DFT results

We ran DFT (LDA) on a neutral vacancy on the aluminum sublattice in Ga2AlPAs2 in I-4m2 (30-atom host supercell, chemical potentials taken from the elemental phases) (remark: doubtful: it includes the strain energy of another functional's geometry) and found that its formation enthalpy is 3.9 eV. We ran r2SCAN+rVV10 on a neutral vacancy on the vanadium sublattice in Heusler VCo2Al (32-atom host supercell, chemical potentials taken from the elemental phases) (remark: doubtful: it includes the strain energy of another functional's geometry) and found that its formation enthalpy is 3.6 eV. When a neutral vacancy on the silicon sublattice (site 4 of 6) in SiGe in P1 (24-site supercell, μ_Ge at the Ge-rich limit) is calculated with PET-OMat-S (machine-learned potential), the formation enthalpy is 2.6 eV. We ran DFT-r2SCAN on the neutral hydrogen interstitial in W2MoSi6 in C222 (36-atom host supercell, chemical potentials taken from the elemental phases) (remark: doubtful: it includes the strain energy of another functional's geometry) and found that its formation enthalpy is 2.3 eV. When a neutral O vacancy (4-fold site) in SnSiO4 in Cmmm (24-atom cell, from the pure elements) is calculated with MS2 (remark: doubtful: it includes the strain energy of another functional's geometry), the formation enthalpy is 4.0 eV. We ran PET-MAD-S 1.6 (machine-learned potential) on a neutral vacancy on the selenium sublattice (next to 3 Ta) in TaW2SnSe3S5 in P3m1 (48-atom host supercell, chemical potentials taken from the elemental phases) (remark: doubtful: it includes the strain energy of another functional's geometry) and found that its formation enthalpy is 2.8 eV. We ran PET-OMat-S (machine-learned potential) on a neutral vacancy on the nitrogen sublattice (next to 1 In, 3 Sc and 2 Y) in YSc2InN4 in I-4m2 (32-atom host supercell, chemical potentials taken from the elemental phases) and found that its formation enthalpy is 2.7 eV. When a neutral Mo vacancy (site 1 of 2) in MoP in P63/mmc (32-atom cell, Mo-rich) is calculated with DFT-PBEsol, the formation enthalpy is 2.8 eV.